Simulation summary

tetragonal MgAg2Cu(100) slab (I-4m2), 7.9 Å slab; EAM (force field); surface energy: 0.9 J/m2
tetragonal PdZnIn4(101) slab (P4/mmm), 7.4 Å slab; r²SCAN; surface energy: 0.7 J/m2
monoclinic Bi2Te2Se(010) slab (P21/m), 8.7 Å slab; r²SCAN; surface energy: 0.2 J/m2
orthorhombic UReB4(010) slab (Cmmm), 4.6 Å slab; HSE06 (remark: doubtful: it includes the strain energy of another functional's geometry); surface energy: 3.0 J/m2